Calculated properties

[DFT (r2SCAN)] Sc2Fe3Al(20-23) surface (space group P6_3/mmc, #194): surface energy = 1.93 J/m2
[DFT (r2SCAN)] MnFeB3 (space group Cmcm), (151) surface: surface energy = 2.10 J/m2
[DFT (r2SCAN)] MnAl2Si(20-23) surface (space group P6_3/mmc, #194): surface energy = 1.56 J/m2
[r2SCAN+rVV10] BeZnSn2As4 (space group I-4), (114) surface: surface energy = 0.97 J/m2
[DFT (r2SCAN)] Tb2MgIr2(11-1) surface (space group C2/c, #15): surface energy = 1.27 J/m2
[DFT (r2SCAN)] SrAg (space group Pnma), (101) surface: surface energy = 0.48 J/m2
[DFT (r2SCAN)] Er2GaAl3(11-26) surface (space group R-3m, #166): surface energy = 1.47 J/m2
[r2SCAN+rVV10] CuMgInTe3(112) surface (space group Cm, #8): surface energy = 0.48 J/m2
[r2SCAN+rVV10] Y6MoO12 (space group R-3), (0001) surface: surface energy = 1.03 J/m2
[DFT (r2SCAN)] Sc3InS6(110) surface (space group I4_1/amd, #141): surface energy = 0.51 J/m2
[DFT (r2SCAN)] Ta4SiC2(20-21) surface (space group P6_3/mmc, #194): surface energy = 2.58 J/m2
[DFT (r2SCAN)] CsAg2BiS3 (space group P21/c), (100) surface: surface energy = 0.15 J/m2
[DFT (r2SCAN)] TlZnPO4(10-1) surface (space group P2_1, #4): surface energy = 0.48 J/m2
[DFT (r2SCAN)] Er2Au(112) surface (space group Pnma, #62): surface energy = 1.27 J/m2
[DFT (r2SCAN)] Sr2Cu3O5(041) surface (space group Cmmm, #65): surface energy = 1.04 J/m2
[DFT (r2SCAN)] Pd2AgAl (space group Fm-3m), (111) surface: surface energy = 1.43 J/m2
[DFT (r2SCAN)] Ba2Ru3O10 (space group C2/m), (11-1) surface: surface energy = 0.70 J/m2
[DFT (r2SCAN)] LaPd2Al2(001) surface (space group P4/nmm, #129): surface energy = 1.31 J/m2
[DFT (r2SCAN)] Si2BP(213) surface (space group I-42d, #122) (remark: may be polar): surface energy = 1.85 J/m2
[r2SCAN+rVV10] η-Hf3N2(01-15) surface (space group R-3m, #166): surface energy = 2.09 J/m2
[DFT (r2SCAN)] Pd8Au2Hg(51-1) surface (space group C2/m, #12): surface energy = 1.31 J/m2
[DFT (r2SCAN)] SrAg6O4(121) surface (space group Pnna, #52): surface energy = 0.81 J/m2
[DFT (r2SCAN)] LaCuTeS(110) surface (space group P2_1/c, #14): surface energy = 0.55 J/m2
[r2SCAN+rVV10] Cu2MgSnSe4 (space group I-4), (213) surface (remark: may be polar): surface energy = 0.62 J/m2
[RPBE] Co9Ge4B2(321) surface (space group I-42m, #121): surface energy = 1.60 J/m2
[r2SCAN+U] MgTiMo(PO4)3 (space group R3c), (01-15) surface (remark: perhaps lowered by a distortion): surface energy = 0.89 J/m2
[r2SCAN+rVV10] BaCu2Al3 (space group Cmcm), (100) surface: surface energy = 1.17 J/m2
[DFT (r2SCAN)] TiWB2(111) surface (space group Amm2, #38): surface energy = 3.29 J/m2
[DFT (r2SCAN)] Hf2ZrC3(10-12) surface (space group P-3m1, #164): surface energy = 1.82 J/m2
[DFT (r2SCAN)] Ti5O(11-1) surface (space group C2/c, #15): surface energy = 2.29 J/m2
[r2SCAN+rVV10] PdSe(121) surface (space group P4_2/m, #84): surface energy = 0.93 J/m2
[r2SCAN+rVV10] Hg4CdSe5 (space group I-4m2), (100) surface: surface energy = 0.34 J/m2